DFT-LDA run on ordered In0.75Al0.25N in Pm, +2% uniaxial strain along [100] (remark: doubtful: the gap is so narrow that the bands may be inverted) finished: effective mass of electrons = 0.06 m0
DFT (PBEsol) run on BiNbLi2O6 in R3, -2.4% uniaxial strain along [1-100] finished: effective mass of electrons = 0.61 m0